rev-vdW-DF2 predicts that H on NiSi2(111), Si-terminated and precovered with 2.6 Si adatoms/nm² (supercell area of 1.15 nm²) has a total net Bader charge summed over the adsorbate atoms of -0.60 e, a work function change upon adsorption, ΔΦ of -0.01 eV and a harmonic ν_max of the adsorbate of 2050 cm^-1.